Q: What does GGA-PBE give for a neutral missing silicon atom (site 6 of 14) in SnSi$_7$ (Pm) (32-atom cell)?
A: The mean outward shift of the defect site's first shell of neighbours is -0.610 Å and the largest shift of a host atom is 2.313 Å.